First-principles data

zinc-blende Si0.5Ge0.5 in F-43m, (110) surface, H-terminated 3.9 Å slab; PBE0@PBE; IP: 5.7 eV
rock-salt PbSe in Fm-3m, (110) surface, 13.2 Å slab; LDA; IP: 5.0 eV
Ge2Si in I-4m2, (100) surface, 6.0 Å film, hydrogen-capped; GGA-PBE; IP: 4.7 eV
Hg2ZnTeS2 in Imm2, (100) surface, 8.6 Å film; HSE; IP: 6.1 eV
As2Te3 in C2/m, sheet, 3 layers; r2SCAN+D3(BJ); IP: 4.9 eV
Al3P2As in Imm2, (100) surface, 7.8 Å film; PBE+D3; IP: 5.6 eV
wurtzite AlN, (10-10) surface, 16.1 Å slab; LDA; IP: 5.9 eV; vs experiment: AlN (P63mc): ionisation energy = 9.5 eV (air-exposed epitaxial film, unchanged after sputter and anneal, synchrotron ARUPS)
Hf2LaKO6 in Imm2, (100) surface, 11.7 Å slab; GGA-PBEsol; IP: 5.8 eV
hexagonal diamond (C), (10-10) surface, H-terminated 17.4 Å slab; vdW-DF; IP: 3.3 eV
RbBH4, film with its surfaces parallel to the (001) planes, ca. 10 Å thick, in the ordered crystal's own setting, outermost H sites occupied by F; optB88-vdW; IP: 6.5 eV
1T-SnSe2, two-dimensional crystal, 3 layers thick; LAK; IP: 6.3 eV
matlockite-type PbFBr, two-dimensional crystal, 2 layers thick; r2SCAN+rVV10; IP: 7.4 eV